Calculated properties

At the r²SCAN+rVV10 level, Ni3P2Se8 (P-3m1) (at 600 K) shows a size of cubic forces relative to harmonic forces in per cent for classical thermal motion of 28, a Γ_4ph as a percentage of Γ_total for heat-carrying phonons of 11 and a tunnelling contribution as a percentage of thermal conductivity of 13.

At the DFT-r2SCAN level, matlockite-type NdOCl shows a F_vib(50 K) of 44 meV atom⁻¹, a F_vib(100 K) of 41 meV atom⁻¹, a F_vib(200 K) of 26 meV atom⁻¹, a F_vib(298 K) of 2 meV atom⁻¹, a F_vib(600 K) of -113 meV atom⁻¹ and a F_vib(1000 K) of -323 meV atom⁻¹.

According to r²SCAN+U, CoInTeO6 (P312) (at 600 K) has a median mean free path of heat carriers of 35 nm, a median group speed of heat-conducting phonon modes of 3.4 km s⁻¹ and a median lifetime of heat-carrying phonons of 9.2 ps.

According to DFT-r2SCAN, hexagonal La-Cu compound LaCu2 (P6/mmm, no. 191) has a mean force-constant self-term for La of 67 N/m and a mean force-constant self-term for Cu of 67 N/m.

At the DFT-r2SCAN level, monoclinic LaSbO4 (C2/c, no. 15) (temperature: 300 K) shows an a-axis phonon thermal conductivity κph of 8.5 W/mK, a lattice contribution to the b-axis thermal conductivity of 6.1 W/mK and a c-axis lattice thermal conductivity of 8.6 W/mK.

At the DFT-r2SCAN level, tetragonal Ag2CdGeS4 (I-42m, no. 121) shows an electron Fröhlich parameter αe of 0.420, an electron polaron binding energy Ep of 13 meV, an effective mass of the electron polaron of 0.17 m_0, a Fröhlich coupling constant α for holes of 0.916, an Eb (hole polaron) of 29 meV and a hole effective mass including the polaron correction of 1.1 m_0.

According to DFT-r2SCAN, rhombohedral copper magnesium tin sulfide (Cu2MgSn3S8) (R-3m, no. 166) has a mean force-constant self-term for Cu of 56 N/m, a mean force-constant self-term for Mg of 98 N/m, a mean force-constant self-term for Sn of 169 N/m and a mean force-constant self-term for S of 132 N/m.

According to DFT-r2SCAN, orthorhombic Ca2BN2F (Pnma, no. 62) (temperature: 300 K) has a κL along a in a single 100 nm grain of 3.1 W/mK, a lattice thermal conductivity along the b axis within a single 100 nm grain of 5.7 W/mK and a lattice thermal conductivity along the c axis within a single 100 nm grain of 2.2 W/mK.

At the HSE06 + SOC level, orthorhombic palladium platinum sulfide (PdPtS2) (Pmmm, no. 47) shows a Seebeck coefficient along a at zero doping and T = 600 K of -95 μV K⁻¹, a Seebeck coefficient along a at zero doping and T = 900 K of -1 μV K⁻¹, an undoped thermopower at 600 K with ∇T along b of -290 μV K⁻¹, an undoped thermopower at 900 K with ∇T along b of -242 μV K⁻¹, an intrinsic Seebeck coefficient along the c axis at 600 K of -260 μV K⁻¹ and an intrinsic Seebeck coefficient along the c axis at 900 K of -193 μV K⁻¹.

According to DFT-r2SCAN, tetragonal neodymium nickel germanide (NdNi2Ge2) (I4/mmm, no. 139) has a F_vib(50 K) of 29 meV atom⁻¹, a F_vib(100 K) of 24 meV atom⁻¹, a F_vib(200 K) of 4 meV atom⁻¹, a F_vib(298 K) of -27 meV atom⁻¹, a F_vib(600 K) of -167 meV atom⁻¹ and a F_vib(1000 K) of -411 meV atom⁻¹.

According to r²SCAN+rVV10, K3BS3 (P21/c) (at 300 K) has a κL along a in a single 100 nm grain of 0.58 W/mK, a lattice thermal conductivity along the b axis within a single 100 nm grain of 0.65 W/mK and a lattice thermal conductivity along the c axis within a single 100 nm grain of 0.59 W/mK.

At the DFT-r2SCAN level, monoclinic CsLaP4O12 (P2_1, no. 4) shows a maximum Pockels coefficient r_max of 1.86 pm/V, a (n³r)_max of 7.02 pm/V and a maximum electro-optic figure of merit n³r/ε (ε along the field) of 0.94 pm/V.

At the DFT-r2SCAN level, hexagonal scandium manganese germanide (ScMnGe) (P-62m, no. 189) shows an average phonon frequency of the Sc atoms of 198 cm-1, an average phonon frequency of the Mn atoms of 178 cm-1 and an average phonon frequency of the Ge atoms of 170 cm-1.

According to r²SCAN + SOC, CB electrons in trigonal ScAlTeO6 (P-31c, no. 163) has a peak thermoelectric power factor per relaxation time at 300 K of 14 ×10¹⁰ W/(m K² s), a peak thermoelectric power factor per relaxation time at 600 K of 32 ×10¹⁰ W/(m K² s) and a peak thermoelectric power factor per relaxation time at 900 K of 46 ×10¹⁰ W/(m K² s).

According to r²SCAN+rVV10, monoclinic manganese vanadium selenide (Mn2VSe6) (C2/m, no. 12) (temperature: 600 K) has a median group velocity of heat-carrying phonons along the direction of highest thermal conductivity of 1.9 km s⁻¹ and a τ_median of heat carriers along the axis of largest κ of 4.8 ps.

According to r²SCAN + SOC, holes in rhombohedral gallium aluminum fluoride (GaAlF6) (R-3, no. 148) (remark: The holes are so heavy that they may hop rather than move in bands, which the calculation assumes) has a thermopower at 600 K for a doping level of 1e+18 cm⁻³ of 898 μV K⁻¹, a thermopower at 600 K for a doping level of 1e+19 cm⁻³ of 699 μV K⁻¹, a thermopower at 600 K for a doping level of 1e+20 cm⁻³ of 501 μV K⁻¹ and a thermopower at 600 K for a doping level of 1e+21 cm⁻³ of 303 μV K⁻¹.

At the r²SCAN+rVV10 level, trigonal HgSbP (P3m1, no. 156) shows a heat of formation of 0.12 eV atom⁻¹.

According to r²SCAN+U and HSE06, triclinic manganese tantalum oxide (MnTaO4) (P-1, no. 2) has an εs of 20.9.

According to DFT-HSE06, monoclinic barium vanadium oxide (Ba2VO4) (P2_1/c, no. 14) has a high-frequency dielectric constant of 3.69, a refractive index n of 1.92, a linear birefringence of 0.052, a reflectivity below the band gap of 0.100 and a clamped-ion polarisability of 13.7 Å³ per formula unit.

At the r²SCAN + SOC level, CB electrons in orthorhombic Ag2GeTeS2 (Imm2, no. 44) (remark: The undoped crystal's own electrons and holes change the coefficient by 10 μV/K or more up to 10¹⁸ per cm³ at 600 K and up to 10¹⁹ at 900 K, and the second set's often at heavier doping and lower temperature too. Those values hang on the gap, and on giving electrons and holes the same relaxation time. r2SCAN usually makes a gap too narrow. HSE06 gives these bands a gap of 0.97 eV) shows a thermopower at 600 K for a doping level of 1e+18 cm⁻³ of -385 μV K⁻¹, a thermopower at 600 K for a doping level of 1e+19 cm⁻³ of -274 μV K⁻¹, a thermopower at 600 K for a doping level of 1e+20 cm⁻³ of -167 μV K⁻¹ and a thermopower at 600 K for a doping level of 1e+21 cm⁻³ of -48 μV K⁻¹.

According to DFT-r2SCAN, tetragonal magnesium indium oxide (MgIn2O4) (P4_122, no. 91) (remark: signs depend on the cell's orientation) has an e14 of -0.01 C/m².

According to DFT-r2SCAN, La2Ti4O11 (C2/c) has a La rms displacement from equilibrium along a, ⟨u_a²⟩^(1/2), at 298 K of 0.080 Å, an rms vibrational amplitude of La in the b direction at 298 K of 0.078 Å, a root-mean-square displacement of lanthanum along the c axis at 298 K of 0.067 Å, a Ti rms displacement from equilibrium along a, ⟨u_a²⟩^(1/2), at 298 K of 0.072 Å, an rms vibrational amplitude of Ti in the b direction at 298 K of 0.067 Å and a root-mean-square displacement of titanium along the c axis at 298 K of 0.074 Å.

According to DFT-r2SCAN, double perovskite LiLa2NbO6 has a root-mean-square displacement of Li along one axis at 298 K of 0.134 Å, a root-mean-square displacement of La along one axis at 298 K of 0.083 Å, a root-mean-square displacement of Nb along one axis at 298 K of 0.070 Å and a root-mean-square displacement of O along one axis at 298 K of 0.092 Å.

According to DFT-r2SCAN, rhombohedral CaZn2TeO6 (R3, no. 146) has a root-mean-square displacement of calcium along the c axis at 298 K of 0.086 Å, a root-mean-square displacement of calcium perpendicular to the c axis at 298 K of 0.079 Å, a root-mean-square displacement of zinc along the c axis at 298 K of 0.116 Å, a root-mean-square displacement of zinc perpendicular to the c axis at 298 K of 0.088 Å, a root-mean-square displacement of tellurium along the c axis at 298 K of 0.063 Å and a root-mean-square displacement of tellurium perpendicular to the c axis at 298 K of 0.061 Å.